1. MgZnO2 [P3m1, #156]: MACE-MPA-0 (machine-learned potential) formation enthalpy -2.2 eV atom⁻¹
2. MoNbN [P3m1, #156]: GGA-PBEsol formation enthalpy -0.6 eV atom⁻¹
3. LiV2O5 [Pmmn]: r²SCAN (remark: doubtful: it includes the strain energy of another functional's geometry) formation enthalpy -2.5 eV atom⁻¹
4. MgCo4S6 [R-3, #148]: GGA-PBEsol formation enthalpy -0.6 eV atom⁻¹
5. ReB2-type WB2: PET-OMAD-S (machine-learned potential) formation enthalpy -0.4 eV atom⁻¹
6. ScTaO4 [I-4m2, #119]: RPBE (remark: doubtful: it includes the strain energy of another functional's geometry) formation enthalpy -3.1 eV atom⁻¹
7. Ru3RhAl4 [Im-3m, #229]: r²SCAN formation enthalpy -0.9 eV atom⁻¹
8. Cs2PdCuF6 [Fm-3m, #225]: DFT-LDA formation enthalpy -2.3 eV atom⁻¹
9. La2Ag3Au3Al4 [Amm2, #38]: MACE-MPA-0 (machine-learned potential) formation enthalpy -0.5 eV atom⁻¹
10. Ti8Mo4CN3 [P-3m1, #164]: PET-OMAD-S (machine-learned potential) formation enthalpy -0.8 eV atom⁻¹
11. Pb2SSe [R-3m]: revPBE formation enthalpy -0.6 eV atom⁻¹
12. MoSSe [P-6m2, #187]: r²SCAN (remark: doubtful: it includes the strain energy of another functional's geometry) formation enthalpy -0.9 eV atom⁻¹
13. WTeO6 [R-3, #148]: GGA-PBE formation enthalpy -1.5 eV atom⁻¹
14. SnBiSbS4 [I-4m2, #119]: DFT-LDA formation enthalpy -0.3 eV atom⁻¹
15. In4Ga4SSe7 [P3m1, #156]: DFT-LDA (remark: doubtful: it includes the strain energy of another functional's geometry) formation enthalpy -0.5 eV atom⁻¹
16. CrVO3 [R3c, #161]: rev-vdW-DF2 (remark: doubtful: it includes the strain energy of another functional's geometry) formation enthalpy -2.2 eV atom⁻¹
17. HfPtZr2Te8, 2D sheet: PET-OMat-S (machine-learned potential) formation enthalpy -0.7 eV atom⁻¹
18. SnGeSi4N8 [Pm, #6]: PET-OMAD-S (machine-learned potential) formation enthalpy -0.8 eV atom⁻¹
19. LiInTe2 [P3m1, #156]: GGA-PBE formation enthalpy -0.6 eV atom⁻¹
20. SnGe2 [P-3m1, #164]: PET-OMAD-S (machine-learned potential) formation enthalpy 0.0 eV atom⁻¹
21. GaLuO3 [R3, #146]: r²SCAN formation enthalpy -2.8 eV atom⁻¹
22. Ga5AlP6 [Cm, #8]: GGA-PBE formation enthalpy -0.4 eV atom⁻¹
23. Mg2ZrSiO6 [R3]: DFT-LDA (remark: doubtful: it includes the strain energy of another functional's geometry) formation enthalpy -3.2 eV atom⁻¹
24. Mg2PCl [R3m]: PBEsol+D3(BJ) formation enthalpy -0.8 eV atom⁻¹